Simulation summary

InGaAlS3 (Cm) by r2SCAN+D3(BJ) (remark: doubtful) → electron effective mass 0.42 m_e
Ca2AuP (R3m) by PBEsol (remark: doubtful: the gap is so narrow that the bands may be inverted) → electron effective mass 0.46 m_e
C5H13N3O3 (P-1, #2), +2% biaxial strain in the (001) plane, other dimensions held by r2SCAN+rVV10 (remark: doubtful: a control may not isolate what it is meant to, or may not be quite as described) → electron effective mass 7.11 m_e
TiSiC2 (P63mc, #186) by GLLB-SC → electron effective mass 0.76 m_e
Sc4In3N7 (I4/mmm), at 6 GPa by mBEEF → electron effective mass 0.36 m_e
InHgAgTe3 (Cm, #8) by mBJ → electron effective mass 0.07 m_e
BeO (P42/mnm), +2% biaxial strain in the (100) plane by SCAN → electron effective mass 0.57 m_e
C15H30InN3O3S3 (P-1, #2), at 1.5 GPa by r2SCAN+D4 (remark: doubtful) → electron effective mass 5.18 m_e
ordered LiIn0.5Al0.5Se0.75S1.25 (P1, #1), -0.5% biaxial strain in the (100) plane by r2SCAN → electron effective mass 0.36 m_e
SnMgLi2Te4 (I-4, #82) by BEEF-vdW (remark: doubtful) → electron effective mass 0.46 m_e
C10H6Ga2F4N4 (C2/m, #12), +3% uniaxial strain along [001] by HISS (remark: doubtful) → electron effective mass 3.31 m_e
10H-carborundum (P3m1, #156) by r2SCAN → electron effective mass 0.47 m_e; vs experiment: SiC (phase not stated): electron mass 0.6 m_e
CO2 (P42/mnm), at 1 GPa by HSE06+D3 → electron effective mass 0.71 m_e
CdGe3Se2Te2 (R3m, #160) by mBEEF → electron effective mass 0.17 m_e
silicon(IV) chloride (SiCl4) (I-43m, #217), at 2 GPa by MN15-L → electron effective mass 0.50 m_e
GaZnSbS (R3m, #160) by r2SCAN (remark: doubtful: the gap is so narrow that the bands may be inverted) → electron effective mass 0.13 m_e
ScZn2AgSe4 (Pm, #6) by PBEsol → electron effective mass 0.27 m_e
ordered Ga0.75Al0.25Se0.625S0.375 (P3m1, #156) by vdW-DF → electron effective mass 0.69 m_e
Ga2Al3P5 (R3m), +1.2% uniaxial strain along [11-20] by r2SCAN → electron effective mass 0.35 m_e
Sn3ZnMg2O6 (Cm, #8) by PBEsol → electron effective mass 0.30 m_e
C8H32N4O16P4 (I-4), at 1 GPa by rVV10 → electron effective mass 1.06 m_e
Lu2Ba2Se5 (Ima2, #46) by PBEsol → electron effective mass 0.37 m_e
Sc4YBN6 (P2/m, #10) by r2SCAN → electron effective mass 0.26 m_e
borazine (BNH2), at 2 GPa by LMBJ → electron effective mass 1.72 m_e
dibismuth tritelluride (Bi2Te3) (P-3m1, #164), -2% biaxial strain in the (0001) plane by GLLB-SC → electron effective mass 0.15 m_e; vs experiment: unstrained Bi2Te3 (tetradymite, R-3m): electron mass 0.58 m_e (density-of-states)
Ba2Sr2Se3Te (I4/mmm), at 8 GPa by GLLB-SC → electron effective mass 0.36 m_e
GaSCl (Amm2, #38), +0.75% biaxial strain in the (001) plane by r2SCAN+D3(BJ) → electron effective mass 0.32 m_e
C6F4I2 (P21/c, #14) by r2SCAN+D3(BJ) → electron effective mass 0.78 m_e
C20H10N2 (P-1), at 6 GPa by r2SCAN+D4 (remark: doubtful: the cell isn't fully relaxed) → electron effective mass 1.84 m_e
Zn6CdSe7 (R3m, #160) by r2SCAN → electron effective mass 0.12 m_e
ordered PbSn3Se3.5S0.5 (Cm, #8), -1% biaxial strain in the (010) plane by r2SCAN+rVV10 → electron effective mass 0.20 m_e
Cd5ZnS3Se3 (P3m1) by r2SCAN+D3(BJ) → electron effective mass 0.13 m_e